DFT results

Crystal & Space group & Case & Method & Remark & Result \\
\hline
Rh & Fm-3m & random distribution of I on the Rh sublattice, 5.8 per 100 lattice sites & r2SCAN on PBEsol geometries & - & approximate Rh share of the projected DOS at the Fermi level 99 %; approximate I share of the projected DOS at the Fermi level 1 % \\
amorphous ternary oxide containing gallium and zinc in a mole ratio of 1 to 2 & - & O atom (bonded to 2 Ga and 2 Zn; 3.86 Å from the defect) at interstitial H (charge +1; as a hydroxyl; nearest metals Zn at 2.5 Å, Ga at 2.5 Å, Zn at 2.6 Å, Zn at 2.9 Å and Zn at 3.1 Å) & DFT-r2SCAN & not checked against measurements; a learned potential made the glass; without the cell's charged background, about 0.2 eV higher per unit of positive charge; with the core hole its sign may differ & O 1s BE shift (initial state only) vs. mean O BE of the defect-free film 0.40 eV; initial-state ΔBE(O 1s) vs. the same atom without the defect 0.29 eV \\
Al(CH3)2 on the Al/Rh-terminated (110) surface of RhAl at an initial Cl coverage of 5.9 atoms nm⁻² & - & 1.01 nm² cell & optB88-vdW//rev-vdW-DF2 & the same calculation in rev-vdW-DF2 missed its lab check on clean surfaces & formation energy relative to Al(s), CH4(g) and H2(g) -0.32 eV; E_ads − E_ads(clean surface), positive if weaker -0.13 eV \\
antiparallel bilayer in AbC AcB stacking made of CdI2-type ZnBr2 lying on HfSe2 & - & sites lettered from the bottom, anions in capitals, strained to a common lattice & DFT (LDA) & not checked against measurements & distance from the top atomic plane of the lower layer to the bottom atomic plane of the upper layer 3.025 Å; electrostatic potential difference (vacuum above minus vacuum below) 168.1 mV; in-plane rigid-layer mode frequency 15.1 cm^-1; rigid-layer LBM frequency 29.7 cm^-1 \\
m-ZrO2 & - & niobium atom occupying a zirconium lattice site neighboring interstitial hydrogen, charge -1, spin 1/2, about C1 symmetry, nucleus: O with 2 Zr at 2.02 to 2.10 Å, 1 Nb at 2.10 Å and 1 H at 2.13 Å, 2.1 Å from the atom with the most spin & DFT-HSE06 & - & ¹⁷O isotropic hyperfine coupling constant 3.12 MHz; axial component of the ¹⁷O hyperfine tensor, (A∥ − A_iso)/2 -3.76 MHz; eQV_zz/h at the ¹⁷O nucleus -2.00 MHz; η_EFG 0.58; Voronoi atomic spin population ρ 0.033 electrons; local p-channel spin population (PAW-sphere projection) 0.006 electrons \\
WC & P-6m2 & WC-type structure, under a constant hydrostatic tension of 2 GPa, in tension along [0001], other stresses relaxed, stress and strain counted from the hydrostatic state & DFT-r2SCAN & - & frequency of the softest non-translational phonon mode in a small supercell under 10% tensile strain (negative values denote imaginary modes) 3.12 THz \\
a-HfO2 (6.7 F/nm²) & - & surface Hf atom (bonded to 3 O and 3 F, and to N of the adsorbate; 2.6 Å below the adsorbate-free surface's top heavy atom) beside intact adsorbed HfCp(NMe2)3, coverage 0.84 per nm² & PBEsol ΔSCF on r2SCAN+rVV10 geometries & its lab check passed, but had no case like this; one small patch, and a learned potential made the glass; the surface is metastable, as it has a lower form; its calibration, in a metal, may not carry over; less sure for a transition metal in a compound & Hf 4f7/2 binding energy (referenced to the vacuum level of the adsorbate-free surface, calibrated to one measured line) 22.15 eV \\
Ge(110) surface with each topmost Ge atom bonded to one H atom & - & etch step (*Ge)(*GeH)2GeH + HBr(g) → (*GeH)2GeHBr + *GeH (HBr breaking the Ge-Ge back bond), 1.36 nm² cell & r2SCAN+rVV10 & - & ZPE(TS) − ZPE(adsorbed reactant) -0.06 eV; ZPE correction to the transition-state energy relative to the separated reactants -0.05 eV; zero-point energy term in the adsorption energy of the pre-reaction complex 0.01 eV; ΔZPE of reaction, from isolated reactants to product 0.06 eV \\
am-Al2O3 with a surface OH concentration of 7.2 per nm² & - & C atom (bonded to 2 H, N and C; one of 4 alike) of intact adsorbed Zr(NEtMe)4, coverage 0.45 per nm² & PBEsol ΔSCF on r2SCAN+rVV10 geometries & its lab check passed, but had no case like this; one small patch, and a learned potential made the glass; the surface is metastable, as it has a lower form; at best metastable, as a reacted form is lower; a bond of the surface opens & C 1s binding energy (referenced to the vacuum level of the adsorbate-free surface, calibrated to one measured line) 290.70 eV \\
SiHCl3 on Ru/Si-terminated RuSi(110) (CsCl type) with 12.3 O/nm² precoverage & - & 0.97 nm² cell & optB88-vdW//rev-vdW-DF2 & the same calculation in rev-vdW-DF2 missed its lab check on clean surfaces; the surface itself rearranges; the layer rearranges into a lower form than its reference; the layer has a lower arrangement that the search missed; the search may have missed a lower arrangement of the layer; may include a further rebuilding of the surface & E_ad (negative = bound) -0.57 eV \\
Si4O5N2 with an amorphous structure & - & reaction Si-O + HCl → Si-Cl + H-O of one molecule with one Si-O bond, at one 1.63 Å bond picked for a low transition state, with the attacked Si bonded to 3 O and 1 N, and the leaving O to 2 Si at an angle of 131° to the bond, at the transition state & r2SCAN+rVV10 & a learned potential made the glass; the attacked bond doesn't fully break & internuclear distance r between the attacked silicon and the leaving oxygen 1.75 Å; interatomic distance from the attacked Si center to the Cl of the reacting molecule 2.62 Å; d(Cl_molecule–H_transferred) 1.86 Å; interatomic distance between the departing O and the migrating H 1.04 Å \\
α-cristobalite SiO2(101) surface with 4.9 single silanol groups per nm² & - & band of the O-H stretch of hydrogen-bonded OH bonded to Hf and Si (one mode per cell) at the reacting site after the step O-H* + HfI4 → O-HfI3* + HI, 1.6 nm² cell & DFT-PBEsol & not checked against measurements; the product may have lower forms & infrared band strength per cell for out-of-plane polarisation 2.6 km/mol \\
Ni at the Ru(0001)/Si-terminated 3C-SiC(111) coincidence interface & - & one solute atom per 0.76 nm², matched at 4:3 surface cells, rotated by 30°, SiC strained by 1.4% and 1.4% & RPBE & the same calculation in r2SCAN missed its lab check; an idealized interface, with no sites tried inside the SiC & ΔW_sep per solute atom (Rice-Wang), solute on the Ru fracture surface, negative for embrittlement 0.06 eV \\
homogeneous gas reaction in which HfH2Cl2 and AlH3 swap ligands to yield HfH3Cl and AlH2Cl & - & - & r2SCAN-D4//ωB97X-D3(BJ) & not checked against measurements & ΔH_r(T = 298 K) 57.8 kJ/mol \\
wurtzite GaN & P63mc & B on Ga's site next to Sc on Ga's site, in its lowest form at each charge & DD-r2SCAN & not checked against measurements & ε(+/0) − E_v 0.71 eV; shift per unit pressure of the (+1/0) defect level measured from the valence band edge, E_T − E_V -44 meV/GPa; pressure dependence of the (+1/0) level depth below E_C, d(E_C − E_T)/dP 82 meV/GPa \\
amorphous ternary oxide containing gallium and zinc in a mole ratio of 5 to 1 & - & O atom (bonded to 3 Ga; 3.27 Å from the defect) at an O vacancy with one H 2.1 Å away (charge -1; as H on metal; the missing O was bonded to 3 Ga; the metals nearest to the vacant site are Ga at 1.5 Å, Ga at 1.6 Å, Ga at 2.1 Å, Ga at 3.2 Å and Zn at 3.3 Å) & HSE06 on r2SCAN geometries & such values missed their lab check; a learned potential made the glass; metals trap two of the electrons & ¹⁷O NMR quadrupolar coupling parameter C_Q 4.78 MHz \\
magnesium in place of an tungsten atom in amorphous WSi2 & - & mean over sites & PBEsol on r2SCAN geometries & not checked against measurements; a learned potential made the glass & energy of substitution with Mg and W chemical potentials taken from the bulk elements 1.29 eV \\
glassy Ga2O3 & - & O atom (neighbours Ga at 1.78 Å (which has 4 O), Ga at 1.83 Å (5 O)), defect-free, quenched sample 7 & DFT-r2SCAN & not checked against measurements; a learned potential made the glass & O 1s BE shift (initial state only) vs. mean O BE of the defect-free film -0.36 eV \\
pristine Ir(111) slab & - & band of the symmetric Ir-C stretch of C bonded to three Ir and O (mixed with the skeletal bend at Ir bonded to C and 9 Ir; skeletal bend at Ir bonded to C, Co and 9 Ir; one mode per cell) at the reacting site after the step CoCp(CO)2 → Co(C5H5)(CO)* + CO*, 1.0 nm² cell & DFT-PBEsol & the product may have lower forms & ⟨d⟩ of the stretching bonds 2.100 Å \\
TiSi2 & Fddd & beryllium atom occupying a silicon lattice site & RPBE on r2SCAN geometries & not checked against measurements & Be impurity formation energy, referenced to bulk Be and bulk Si 1.03 eV \\
wurtzite AlN & P63mc & Sc on Al's site next to interstitial H, net spin 0 μB at charge +1 and 1 μB at charge 0, in a metastable form at charge +1 & DFT-r2SCAN & one charge is never the lowest (negative U); such values missed their lab check & relaxation energy in charge state +1, from the equilibrium geometry of charge state 0 3.17 eV; relaxation energy in charge state 0, from the equilibrium geometry of charge state +1 1.54 eV \\
Ni/Si-terminated NiSi(010) with one Si atom 3.3 Å below the surface replaced by Sc & - & axes b < a < c & rev-vdW-DF2 & this method missed its lab check on pure metals & Sc-for-Si substitution energy vs. solid scandium and silicon -0.02 eV; seg. energy (ref. like site at depth 5.0 Å, negative favors this site) -0.32 eV \\
rocksalt PbSe & - & silicon atom occupying a selenium lattice site & r2SCAN+rVV10 & this charge state isn't settled & Bader charge on Si for defect charge state q = +4 0.91 e; Bader charge on Si for defect charge state q = -2 -0.80 e \\
F–Si(100)(2×1) with one Si–F bond per dimer atom & - & Zr atom (in C8H24N4Zr; bonded to 4 N, and to 2 F of the surface) of reacted Zr(NMe2)4 (split into C4H12F2N2Zr (with F2 from the slab, with no bond to the surface) and 2 × C2H6N (on Si)), coverage 0.85 per nm² & PBEsol ΔSCF on r2SCAN+rVV10 geometries & not checked against measurements; other products may be lower; less sure for a transition metal in a compound & Zr 3d5/2 XPS binding-energy shift relative to Zr bonded to 4 N in gas-phase tetrakis(dimethylamino)zirconium 1.44 eV \\